Calculated properties

1. Co₆Ga₃Nb₂Ta (Immm): PBEsol bulk modulus B0 219 GPa
2. PdPt (Pmmn): r2SCAN bulk modulus B0 229 GPa
3. AuHf₄N₂Sn (P6̄m2): PBEsol bulk modulus B0 178 GPa
4. B₆Nb₂Ta (R3̄m): PBEsol bulk modulus B0 308 GPa
5. Al₅Bi₃InP₃ (P3m1): PBEsol bulk modulus B0 53 GPa
6. ordered P₂Se₀.₅S₀.₅ (P1̄): rVV10 bulk modulus B0 24 GPa
7. ordered GeS₀.₅Se₀.₂₅Te₀.₂₅ (Cm): PBEsol bulk modulus B0 47 GPa
8. HfNb₅Pd₂ (Immm): PBEsol bulk modulus B0 180 GPa
9. FeKO₃ (R3): MACE-MPA-0+D3(BJ) (machine-learned potential) bulk modulus B0 51 GPa
10. ordered Sc₀.₅In₀.₅ZrN₂ (Cmmm): MACE-MPA-0 (machine-learned potential) bulk modulus B0 198 GPa
11. HfInIrMg (F4̄3m): PBEsol bulk modulus B0 148 GPa
12. Ag₃BaZn (I4mm): HSE06 bulk modulus B0 44 GPa
13. AlBiCdS (R3m): LDA bulk modulus B0 53 GPa
14. Nb2Fe3Co (R-3m): PBEsol bulk modulus B0 240 GPa
15. AgHfSc₄ (P4/mmm): PET-OMat-S (machine-learned potential) bulk modulus B0 65 GPa
16. VNbCN (I41md): PBEsol bulk modulus B0 310 GPa